## GaAl7Te12 (space group Pm)
r2SCAN+rVV10 results
cell volume per atom: 31.8 Å^3/atom

## rhombohedral As₂Te₃, no spin
rev-vdW-DF2 results
computed E_g (direct): 0.10 eV
experiment: As2Te3 (monoclinic, C2/m): band gap 1.0 eV (0 K)

## LiPtCrO4 (space group P4122)
r2SCAN+U results
formation enthalpy: -1.73 eV/atom

## Ba4Y3AgAl4O15 (space group P63mc)
r²SCAN results
cell volume per atom: 13.8 Å^3/atom

## Be1 Ge1 N2 (space group Pna2₁, #33), temperature: 300
Boltzmann equation in r2SCAN results
average κ_L at 300 K (BTE, r2SCAN): 67.95 W/m-K
r2SCAN phonon thermal conductivity κ_ph in the direction of poorest heat conduction at 300 K: 66.0 W/m-K
max/min LTC anisotropy at 300 K (DFT-r2SCAN + BTE): 1.04
average frequency-normalised phonon linewidth at 300 K (Boltzmann transport, r2SCAN): 0.24 %
off-diagonal fraction κ_OD/κ_L at 300 K (BTE, r2SCAN): 0.21 %

## Ge3 In2 S2 Si1 (space group P3m1, #156)
r2SCAN+rVV10 results
shear modulus G: 27 GPa
Young's modulus E: 68 GPa

## HfNb3C4 (space group P-3m1)
r2SCAN, from the Fermi surface results
⟨ω_p⟩: 3.54 eV

## Hg1 Os5 Ti6 (space group P4/mmm, #123)
r²SCAN results
ρ_el-ph (T = 300 K, lowest-resistivity direction): 25.42 micro-ohm cm
ratio of the largest to the smallest principal resistivity: 8.08
Ziman resistivity ρ_e-ph at T = 77 K (r²SCAN): 6.62 micro-ohm cm
temperature coefficient of the phonon-limited resistivity at 300 K in r2SCAN: 0.358 % per K
Drude momentum relaxation time at T = 300 K calculated with r²SCAN: 16.6 fs
r2SCAN plasma frequency: 2.87 eV

## SnGeS2 (space group Pmn21), (001) surface
r2SCAN+rVV10 results
specific surface energy: 0.36 J m⁻²

## S1 Sc2 Se1 (space group R3m, #160)
r²SCAN results
D_calc: 4.38 g/cm^3
energy relative to competing phases: 39 meV per atom
density of states at the Fermi energy: 0.14 per eV per atom

## Ca2 O5 Tl2(130) slab (space group Cmcm, #63)
r²SCAN results
ionization potential (IP): 5.00 eV

## MnGeO4 (space group Pmn21)
r²SCAN results
phonon MFP at 50% of cumulative κ_L at 300 K from the Boltzmann transport equation with r2SCAN: 74.4 nm
Γ_4ph/Γ_total of heat-carrying phonons at 300 K (r2SCAN, BTE): 2.9 %
r2SCAN-calculated κ_ph/CLTE at T = 300 K: 7.36 MW/m

## Ag (space group C2/m, #12)
r²SCAN results
net spin moment: 0.00 μB/atom

## Al9 C5 Mn2 N1(0001) slab (space group P3m1, #156)
r²SCAN results
remark: perhaps lowered by a distortion
specific surface energy: 1.00 J m⁻²

## C2 Mn1 O6 Sr1 (space group R-3c, #167)
r2SCAN+U results
formation enthalpy: -2.18 eV/atom

## Ge1 O4 Sn1(100) slab (space group Cmmm, #65)
r²SCAN results
ionization potential (IP): 7.61 eV